Simulation summary

According to PBE, NiSb2O6 (space group P-31m) (on the lattice of NiAs2O6) has a net magnetization of 0.22 μB/atom.

At the PBEsol level, a sheet of MoTiSe4 shows an avg. NN distance r$_{NN}$ of 2.524 angstrom, a thickness t measured between outermost atomic centres of 3.274 angstrom, an a of 3.356 angstrom, a b-axis lattice constant of 5.777 angstrom and an average Mo-site bond length (6 nearest neighbors) of 2.537 angstrom.

According to HSE06@PBE, BaPbZr2O6 (space group P4/mmm) (+1% biaxial strain in the (001) plane, other dimensions held) has a computed minimum direct band gap of 4.832 eV.

At the PET-OMat-S (machine-learned potential) level, Mn$_{2}$RhGa (space group P4/mmm) shows a V/N of 14.2 Å³ per atom.

At the PBEsol level, zinc blende cadmium(II) sulfide (space group F$\bar{4}$3m) (biaxially strained by -0.75% in the (110) plane) (remark: doubtful) shows an ε$_{∞}$ (isotropic average) of 6.467 and a n$_{avg}$ (long-wavelength limit, mean over directions) of 2.543. In experiments on unstrained CdS (hawleyite, F-43m), the refractive index is 2.5 (at 589 nm). In experiments on unstrained CdS (zincblende, F-43m), the electronic permittivity is 5.27.

According to PBE, Mg$_{2}$CdZn$_{3}$O$_{6}$ (space group P3m1) (remark: without LO-TO splitting) has an ω$_{max}$(Γ) of 588 cm⁻¹.

According to MACE-MPA-0 (machine-learned potential), Hg2AsBr (space group R-3m) has a stiffness matrix element C11 of 54.61 GPa, a stiffness matrix element C12 of 42.42 GPa, a stiffness matrix element C13 of 33.71 GPa, a stiffness matrix element C33 of 51.60 GPa and a stiffness matrix element C44 of 4.77 GPa.

According to PBEsol, cobalt monoboride (space group Pnma) (-3.6% uniaxial deformation along [100], cell otherwise fixed) (remark: doubtful) has a mean density of states in a window of roughly ±0.2 eV centred on E$_{F}$ of 0.116 states/eV per atom.

According to LDA, rock salt titanium mononitride (space group Fm$\bar{3}$m) has a mean density of states in a window of roughly ±0.2 eV centred on E$_{F}$ of 0.384 states/eV per atom, a ⟨v$_{F}$⟩ of 7.557 10⁵ m/s, an isotropic shear modulus μ (Hill approximation) of 213.7 GPa, an E$_{Hill}$ of 525.9 GPa, a stiffness matrix element C11 of 694.0 GPa and a stiffness matrix element C12 of 141.1 GPa. Experimentally, it has a shear modulus of 192 GPa (cubic), a Young's modulus of 440 GPa, a C11 of 625 GPa (cubic) and a C12 of 165 GPa (cubic).

At the PBE level, Y2CdSe4 (space group P3m1) (at 0.5 GPa) shows a m$_{e}$* of 0.81 m_e.

According to PBE+D3(BJ), SnCl4 (space group P2/c) (remark: doubtful) has a V/N of 27.2 Å³ per atom.

At the rev-vdW-DF2 level, NbReS$_{4}$ (space group P$\bar{6}$m2) shows a V/N of 18.3 Å³ per atom.

According to r2SCAN+SOC, PtGeSeTe (space group P4/mmm) has a V/N of 21.3 Å³ per atom.

At the PBEsol level, HfWO$_{5}$ (space group Pm) (biaxially strained by +3% in the (100) plane) (remark: doubtful) shows a mean density of states in a window of roughly ±0.2 eV centred on E$_{F}$ of 0.063 states/eV per atom.

According to PBE, ScOH (space group Fddd) has a K$_{0}$ of 123 GPa.

According to r2SCAN, ZrGeSi$_{2}$O$_{8}$ (space group C2/m) (biaxially strained by +2.4% in the (001) plane) has a computed bandgap of 3.47 eV.